Simulation summary

TPSS gives MoTa$_{4}$ [R-3m, No. 166] (+0.75% [11-20] uniaxial strain) an electronic density of states near the Fermi level (within about 0.2 eV) of 1.057 states/eV per atom.
r2SCAN meta-GGA predicts that CdZn2Ga [P4/mmm] has an electronic density of states near the Fermi level (within about 0.2 eV) of 0.239 states/eV per atom, a Drude plasma energy ħω_p averaged over directions of 8.732 eV, a basal-plane Drude plasma energy ħω_p of 9.885 eV, a free-carrier plasma energy in the c direction of 5.770 eV, a ρ$_{0λ}$ averaged over transport directions of 9.754 10⁻¹⁶ Ω m² and a bulk resistivity × MFP, basal plane of 7.728 10⁻¹⁶ Ω m².